We ran PBEsol on r2SCAN geometries on interstitially incorporated Ir in amorphous Ru70Ta30 (relaxed from the largest voids, mean over sites) (remark: not checked against measurements; a learned potential made the glass) and found that its dissolution energy relative to bulk Ir is -0.38 eV and its solution energy at the transition state of the lowest-barrier hop (bulk Ir reference) is 1.63 eV.

When one triplet O2 molecule in H12Si108 model of a-Si:H with 10% H (at one cell's lowest site, centred 2.22 Å from the nearest atom of the undisturbed glass, closest contact O to H 2.35 Å) is calculated with r2SCAN on r2SCAN+rVV10 geometries (remark: not checked against measurements; a learned potential made the glass; the search can miss sites where the gas takes an electron or reacts; for the intact gas, which may also react with the glass), the energy of solution from the gas phase (negative if energetically favourable) is 0.19 eV.